DFT results

Q: What does r²SCAN+U give for NaLi2Fe(CO3)(PO4) (P21)?
A: The volume is 10.7 Å³ per atom.

Task: estimate the DFT (r2SCAN) result for GaPOS3 (P1).
Answer: volume 21.1 Å³ per atom

Task: estimate the DFT (r2SCAN) result for Ag6OF4 (Cc).
Answer: volume 15.3 Å³ per atom

Task: estimate the DFT (r2SCAN) result for Sr6Pd3Ga (P21/m).
Answer: volume 34.4 Å³ per atom

Q: What does r²SCAN+U give for VCeSrO4 (No. 107)?
A: The volume is 13.4 Å³ per atom.

Q: What does DFT (r2SCAN) give for AlAu2Sr2 (No. 12)?
A: The volume is 26.7 Å³ per atom.

Q: What does DFT (r2SCAN) give for BaAuSe2O6 (No. 15)?
A: The volume is 17.9 Å³ per atom.

Task: estimate the DFT (r2SCAN) result for RhSc2Ge2 (No. 12).
Answer: volume 17.9 Å³ per atom

Task: estimate the r²SCAN+U+rVV10 result for MnRbBrCl2 (No. 166).
Answer: volume 28.1 Å³ per atom

Task: estimate the DFT (r2SCAN) result for PrDyO4H2 (No. 6).
Answer: volume 12.0 Å³ per atom

Task: estimate the r²SCAN+rVV10 result for C12H10Cu3N36O2 (P-1).
Answer: volume 9.8 Å³ per atom

Task: estimate the DFT (r2SCAN) result for Pd2Mg9La (No. 141).
Answer: volume 21.6 Å³ per atom

Task: estimate the DFT (r2SCAN) result for Co5Zr2B4 (No. 69).
Answer: volume 10.4 Å³ per atom

Q: What does DFT (r2SCAN) give for Ag6Ca2Sr (No. 191)?
A: The volume is 24.4 Å³ per atom.

Q: What does DFT (r2SCAN) give for AmEr3S6 (No. 11)?
A: The volume is 22.9 Å³ per atom.

Task: estimate the DFT (r2SCAN) result for Ir8NiCr2 (No. 12).
Answer: volume 13.6 Å³ per atom